| formula | symmetry | theory | remark | result |
|---|---|---|---|---|
| MoPb2S4Se2 | P-3m1 | PET-MAD-S 1.6 (machine-learned potential) | doubtful: it includes the strain energy of another functional's geometry | ΔH_f -0.1 eV/atom |
| MgIr2Sn2 | P4/nmm | r2SCAN | doubtful | cell volume per atom 20 A^3/atom |